| crystal | space group | system | functional | remark | result |
|---|---|---|---|---|---|
| Ca2Au3Al4Sn | P-4m2 | - | r2SCAN | - | mean atoms-in-molecules (AIM) charge on Ca 1.42 e; mean atoms-in-molecules (AIM) charge on Au -2.61 e; mean atoms-in-molecules (AIM) charge on Al 1.49 e; mean atoms-in-molecules (AIM) charge on Sn -0.97 e |
| Ni2P4Zr9 | P4/mbm | - | r2SCAN | metallic, and in good metals electrons carry most of the heat | Pugh's ductility index (B/G) 1.76; P-wave velocity VP 6.23 km/s; shear-wave speed cs 3.54 km/s; average elastic wave velocity vm 3.94 km/s; Debye temperature 449 K; minimum lattice thermal conductivity 1.1 W/(m·K) |
| BaMg2InSn | P4/nmm | - | r2SCAN | - | second-order elastic constant C11 69.5 GPa; second-order elastic constant C12 19.2 GPa; second-order elastic constant C13 25.0 GPa; second-order elastic constant C33 71.8 GPa; second-order elastic constant C44 25.8 GPa; second-order elastic constant C66 26.2 GPa |
| La2Pd3Zn2 | C2/m | - | r2SCAN | - | mean atoms-in-molecules (AIM) charge on La 1.42 e; mean atoms-in-molecules (AIM) charge on Pd -0.86 e; mean atoms-in-molecules (AIM) charge on Zn -0.13 e |
| AgGaCl4 | P-42c | - | r2SCAN+rVV10 shifted to the HSE06 gap | - | n(E ⊥ c) at 589 nm 1.75; c-axis refractive index at 589 nm 1.77 |
| Sc8CTe4Se3 | R-3m | - | r2SCAN | - | interband contribution to ε2 at 0.5 eV 30; interband contribution to ε2 at 0.75 eV 27; interband contribution to ε2 at 1 eV 18; interband contribution to ε2 at 1.25 eV 12; interband contribution to ε2 at 1.5 eV 12; interband contribution to ε2 at 2 eV 6.8 |
| Na4Ca2SiP4 | Cc | - | r2SCAN shifted to the HSE06 gap | - | theoretical onset energy in excess of the band gap Eg 0.29 eV; direct absorption onset at α = 10 μm⁻¹ 3.01 eV; 589 nm absorption coefficient due to k-conserving transitions 2.1 per μm; photovoltaic efficiency limit of a 0.5 μm film from direct optical transitions 20.9 % |
| K3NaO8W2 | C2/c | - | r2SCAN | - | 3p-projected electron count per K site in the occupied bands 6.0; barycentre of the filled part of the K 3p band referenced to the valence band edge Ev -10.91 eV; 5d-projected electron count per W site in the occupied bands 3.2; barycentre of the filled part of the W 5d band referenced to the valence band edge Ev -2.97 eV; 2p-projected electron count per O site in the occupied bands 4.9; barycentre of the filled part of the O 2p band referenced to the valence band edge Ev -1.41 eV |
| BrHPbSe | C2/m | - | r2SCAN+rVV10 | - | average atomic basin volume of lead from Bader analysis 26.4 Å3; average atomic basin volume of hydrogen from Bader analysis 6.6 Å3; average atomic basin volume of selenium from Bader analysis 32.6 Å3; average atomic basin volume of bromine from Bader analysis 35.6 Å3 |
| CLu3Sn | Pm-3m | 119Sn Mössbauer spectroscopy | r2SCAN | - | δ(Sn) relative to CaSnO3 or SnO2 1.57 mm/s; ΔEQ(Sn) 0.00 mm/s |
| Ca2Ni4ZnSn3 | P-4m2 | - | r2SCAN | - | reflectance (λ = 450 nm) 46 %; reflectance (λ = 550 nm) 56 %; reflectance (λ = 633 nm) 59 %; reflectance (λ = 650 nm) 60 % |
| BiRh2SbTi2 | Pm | - | r2SCAN | - | 3d-projected electron count per Ti site in the occupied bands 2.8; barycentre of the filled part of the Ti 3d band referenced to the valence band edge Ev -1.69 eV; 4d-projected electron count per Rh site in the occupied bands 8.4; barycentre of the filled part of the Rh 4d band referenced to the valence band edge Ev -2.91 eV; 6s-projected electron count per Bi site in the occupied bands 1.6; barycentre of the filled part of the Bi 6s band referenced to the valence band edge Ev -11.54 eV |
| beta-Sb2Te3 | C2/m | - | r2SCAN+rVV10 | - | DOS at EF 0.28 per eV per atom |
| As3La2Pt4Zn | P-4m2 | - | r2SCAN | - | formation energy per atom -1.0 eV/atom |
| RuSiP3O11 | R-3c | - | r2SCAN | - | modulus of rigidity 37.9 GPa; Young's modulus E 93.8 GPa; Poisson ratio 0.24; density 3.40 g/cm³; bulk modulus B 57.3 GPa; universal elastic anisotropy (AU) 0.44 |
| AgCa4Pd | C2/c | - | r2SCAN | - | main component Vzz of the EFG tensor at Pd -6.51 ×10²¹ V/m²; electric field gradient asymmetry η at the palladium nucleus 0.66; size of the Pd NMR quadrupolar coupling CQ 104 MHz; highest nuclear quadrupole resonance frequency of palladium 29.1 MHz; main component Vzz of the EFG tensor at Ag 2.94 ×10²¹ V/m²; electric field gradient asymmetry η at the silver nucleus 0.15 |
| BaNa3O8 | I4/mmm | - | r2SCAN | - | total magnetic moment per atom 0.2 μ_B/atom |
| IrMg2Rh2Zn5 | P4/mbm | - | r2SCAN | - | formation energy per atom -0.3 eV/atom |
| AsCaPSrZn | Cmc2_1 | - | r2SCAN | - | main component Vzz of the EFG tensor at As -10.8 ×10²¹ V/m²; electric field gradient asymmetry η at the arsenic nucleus 0.39; size of the As NMR quadrupolar coupling CQ 80.9 MHz; highest nuclear quadrupole resonance frequency of arsenic 41.5 MHz; main component Vzz of the EFG tensor at P 5.16 ×10²¹ V/m²; electric field gradient asymmetry η at the phosphorus nucleus 0.64 |
| CuC2O2N2H10Cl2 | P-1 | - | r2SCAN+rVV10 | - | second-order elastic constant C24 -7.3 GPa; second-order elastic constant C25 -4.3 GPa; second-order elastic constant C26 3.1 GPa; second-order elastic constant C34 -6.4 GPa; second-order elastic constant C35 4.8 GPa; second-order elastic constant C36 -0.5 GPa |
| cubic pyrochlore cadmium pyroniobate | - | - | HSE06 | - | theoretical smallest direct gap 4.01 eV; bandgap calculated with spin–orbit coupling (SOC) 3.54 eV |
| Bi2CuS4Tl | Cmcm | - | r2SCAN+rVV10 | - | 6s-projected electron count per Tl site in the occupied bands 1.9; barycentre of the filled part of the Tl 6s band referenced to the valence band edge Ev -4.63 eV; 6p-projected electron count per Tl site in the occupied bands 0.9; 6s-projected electron count per Bi site in the occupied bands 2.0; barycentre of the filled part of the Bi 6s band referenced to the valence band edge Ev -10.60 eV; 6p-projected electron count per Bi site in the occupied bands 2.2 |
| BS3Y | P2_1/c | - | r2SCAN | - | formation energy per atom -1.4 eV/atom |
| SnTaTe2 | P6_3/mmc | - | r2SCAN+rVV10 | - | Ta–Te nearest-neighbor distance 2.77 angstrom; Sn–Te nearest-neighbor distance 3.13 angstrom |